Computed values

HSE predicts that TiPd (P4/nmm) (remark: doubtful: it includes the strain energy of another functional's geometry) has a formation energy of -0.60 eV per atom. r²SCAN+rVV10 gives C18H10Cl2O2Se2 (P-1) a formation energy of -0.11 eV per atom. rVV10 predicts that C4H6 (C2/m) (-0.75% biaxial strain in the (001) plane) has a calculated band gap of 4.45 eV. GGA-PBEsol gives In3O (P6322) a density of states within about 0.2 eV of the Fermi level of 0.229 states/eV per atom. LDA gives YAu2Al (Fm-3m) a formation energy of -0.76 eV per atom. GGA-PBEsol predicts that Nb5Te4 (I4/m) (+1% uniaxial strain along [001]) has a density of states within about 0.2 eV of the Fermi level of 0.596 states/eV per atom and a uniaxial stress, positive in tension of 1.095 GPa. r²SCAN gives Mo3As (Pm-3n) (remark: doubtful) a density of states within about 0.2 eV of the Fermi level of 0.520 states/eV per atom. MACE-MPA-0 (machine-learned potential) predicts that Hf2WCr2Mo (C2/m) has a shear modulus (Hill average) of 74.19 GPa, a Young's modulus (Hill average) of 198.4 GPa, a Poisson's ratio (Hill average) of 0.337, a longitudinal speed of sound in a polycrystal of 4.943 km/s, a transverse speed of sound in a polycrystal of 2.450 km/s and an elastic Debye temperature of 321.0 K. optB86b-vdW gives TaCu2Al5 (I4/mmm) (at 6 GPa) a volume of 13.9 Å³ per atom. PET-OMat-S (machine-learned potential) predicts that URhGa5 (P4/mmm) has a formation energy of -0.44 eV per atom. LDA gives PtTaF6 (C2/m) a density of states within about 0.2 eV of the Fermi level of 0.464 states/eV per atom. MACE-MPA-0 (machine-learned potential) gives EuPd2Si2 (P4/nmm) an elastic constant C44 of 45.02 GPa, a Poisson's ratio (Hill average) of 0.352, a longitudinal speed of sound in a polycrystal of 4.321 km/s, a transverse speed of sound in a polycrystal of 2.063 km/s and an elastic Debye temperature of 262.2 K. Measurements on EuPd2Si2 (I4/mmm) find a Debye temperature of 215 K (Mössbauer derived; crystalline, high temperature region, 151Eu Mössbauer).